Within PBEsol+DMFT, Al₃Co₂Fe₇ (No. 71) (Immm order with 67% unlike pairs) is found to have a max. long-lived d moment (PM state) of 2.137 Bohr magnetons and a largest instantaneous d-electron local moment of 2.498 Bohr magnetons. Within PBEsol+DMFT, MnFe3Si4 (R3) (+1.6% biaxial strain in the (0001) plane) is found to have a max. long-lived d moment (PM state) of 0.596 Bohr magnetons, a largest instantaneous d-electron local moment of 1.911 Bohr magnetons and a ratio of the quasiparticle effective mass to the band mass of 1.544. Within PBEsol+DMFT, LaMn₂NSi (No. 63) (-0.75% uniaxial strain along [100]) is found to have a max. long-lived d moment (PM state) of 3.533 Bohr magnetons and a largest instantaneous d-electron local moment of 3.745 Bohr magnetons. Within PBEsol+DMFT, Ag₃Mn (No. 221) (on the lattice of MnPt3) is found to have a max. long-lived d moment (PM state) of 3.778 Bohr magnetons and a largest instantaneous d-electron local moment of 3.846 Bohr magnetons.